Task: estimate the r2SCAN+rVV10 result for InGaTe3 [Cc].
Answer: density ρ 5.62 g/cm^3, decomposition energy ΔE_d (compound minus competing phases) 3 meV/atom and crystal binding energy relative to isolated atoms 3.04 eV per atom

Task: estimate the DFT (r2SCAN) result for LiZr2N3 [Immm].
Answer: density ρ 5.47 g/cm^3, decomposition energy ΔE_d (compound minus competing phases) -75 meV/atom and crystal binding energy relative to isolated atoms 6.26 eV per atom

Q: What does r2SCAN+rVV10 give for CuGaSnS4 [P4122]?
A: The density ρ is 4.73 g/cm^3, the decomposition energy ΔE_d (compound minus competing phases) is 34 meV/atom and the crystal binding energy relative to isolated atoms is 3.87 eV per atom.

Task: estimate the DFT (r2SCAN) result for Heusler Co2MnGa [Fm-3m].
Answer: density ρ 8.80 g/cm^3, decomposition energy ΔE_d (compound minus competing phases) 1 meV/atom, crystal binding energy relative to isolated atoms 4.10 eV per atom and total DOS at the Fermi energy 0.60 per eV per atom

Q: What does DFT (r2SCAN) give for Mg2V4O9 [C2/c]?
A: The density ρ is 4.44 g/cm^3, the decomposition energy ΔE_d (compound minus competing phases) is 24 meV/atom, the crystal binding energy relative to isolated atoms is 5.92 eV per atom and the total DOS at the Fermi energy is 0.24 per eV per atom.

Q: What does DFT (PBEsol) give for MoB3 [R-3m]?
A: The density ρ is 5.90 g/cm^3, the decomposition energy ΔE_d (compound minus competing phases) is 19 meV/atom and the total DOS at the Fermi energy is 0.11 per eV per atom.

Task: estimate the r2SCAN+rVV10 result for Ba3OTe2 [Pnma].
Answer: density ρ 5.20 g/cm^3, decomposition energy ΔE_d (compound minus competing phases) 47 meV/atom and crystal binding energy relative to isolated atoms 4.76 eV per atom

Task: estimate the DFT (r2SCAN) result for ReGa2 [P6222] (without spin polarization).
Answer: density ρ 12.48 g/cm^3, crystal binding energy relative to isolated atoms 4.44 eV per atom and total DOS at the Fermi energy 0.604 per eV per atom